At the DFT (r2SCAN) level, an O atom (neighbours In at 2.12 Å (which has 4 O), In at 2.20 Å (5 O), Ga at 2.21 Å (4 O), In at 2.44 Å (5 O); 3.09 Å from the defect) at an O vacancy (charge +1; the missing O was bonded to 2 Ga and 1 Zn; nearest metals Ga at 1.8 Å, Zn at 2.1 Å, Ga at 2.5 Å, In at 3.4 Å and In at 3.7 Å) in a-InGaZnO4 at a low density of 5.24 g/cm³ (remark: a learned potential made the glass; this form is never the stable one in HSE06) shows a s-projected atomic spin population (PAW sphere) of 0.008 electrons and a p contribution to the atom's net spin in its projector augmented-wave (PAW) sphere of 0.064 electrons.